First-principles data

According to HSE06@PBE, a nanosheet of monoclinic BiSbS<sub>3</sub> in Cm, no. 8 (layer number N = 1) (remark: doubtful) has an EA of 4.87 eV.
According to DFT (PBEsol), the As1 Br1 Cu2(11-20) surface in P3m1 (slab thickness = 7.1 Å) has an EA of 4.23 eV.